First-principles data

Within r2SCAN, NbTa2TiC4 (Cmmm) is found to have an a-axis length of 6.286 Å, a cell length b of 8.870 Å and a unit cell dimension c of 3.140 Å.

Within revPBE, a thin film exposing the (10-10) face of Ni (about 9 Å thick, with Au for the outermost Ni) is found to have a density of states within about 0.2 eV of the Fermi energy of 1.586 states/eV per atom, a spin polarization near the Fermi level of -80.22 % and a largest atomic spin magnetic moment of 0.695 Bohr magnetons.